hybrid DFT (HSE06) predicts that AlCl3 (C2/m, #12) (+2% (001) biaxial strain) has a calculated E_gap of 6.6 eV.
DFT (LDA) predicts that MoAs2 (C2/m, #12) (shear strain of +5.4% between the [001] and [010] directions) has a calculated E_gap of 0.0 eV. Experimentally, unstrained MoAs2 (C2/m) has a band gap of 0 eV (a metal, no gap).